Hf0.5Zr0.5O2:(Y,F) in the polar Pca2₁ phase, 12.5% cation-site Y and 6.25% anion-site F, zero stress, one Hf14Zr14Y4O60F4 special quasirandom structure (SQS) by DFT-r2SCAN (remark: not checked against measurements) => VRH bulk modulus 201 GPa, shear modulus G (VRH) 101 GPa
polar orthorhombic (Pca21) Hf0.5Zr0.5O2 with Al on 3.12% of the cation sites and P on 3.12% of the cation sites, stress-free, one quasi-random Hf15Zr15AlPO64 cell by DFT-PBEsol (remark: not checked against measurements; uncertain, as one strain is very soft) => VRH bulk modulus 193 GPa, shear modulus G (VRH) 88 GPa
charge-compensated Pr-doped tetragonal HfO2 (P42/nmc) with Pr on 18.8% of cation sites and vacancies on 4.69% of O sites, zero stress, one Hf26Pr6O61 special quasirandom structure (SQS) by r2SCAN+rVV10 (remark: not checked against measurements; the tetragonal cell is distorted, and is tetragonal only on average; nearer to cubic than to tetragonal) => VRH bulk modulus 189 GPa, shear modulus G (VRH) 79 GPa